Simulation summary

Q: What does ωB97X-D3(BJ) give for gaseous Ni(CO)3(py)⁺ (doublet, cation of: tricarbonyl(pyridine)nickel)?
A: The largest carbon–nickel–nitrogen bond angle is 137 degrees.

Task: estimate the r²SCAN on HSE06 geometries result for V_O–V_O in cubic yttrium sesquioxide (charge -1, spin 1/2, about C2 symmetry, nucleus: Y with 6 O at 2.24 to 2.38 Å, 3.95 Å from the atom with the most spin, mean of 2 alike) (remark: hardly checked against measurements for such a metal; the orbital term is left out, and may be large; the isotropic part lacks core polarization).
Answer: isotropic part of the ⁸⁹Y hyperfine tensor -1.31 MHz and anisotropic ⁸⁹Y hyperfine parameter b (A∥ = a + 2b) -1.21 MHz

Task: estimate the r²SCAN-D4//ωB97X-D3(BJ) result for the CF2CF2CFO + F⁺ + 2e⁻ channel in the electron ionization of gas-phase C2F5COF (parent molecule: pentafluoropropionyl fluoride).
Answer: Eth (thermochemical, 0 K) 22.66 eV

Task: estimate the r2SCAN result for the Σ19 (331)[1-10] symmetric tilt grain boundary in rock-salt TaC.
Answer: nearest-neighbor C-C distance (shortest) 1.47 Å, minimum C-Ta internuclear distance 2.12 Å and nearest-neighbor Ta-Ta distance (shortest) 2.95 Å